1. Ba2Sr2MoRuO8 in No. 38: PBE theoretical minimum vertical band gap 0.570 eV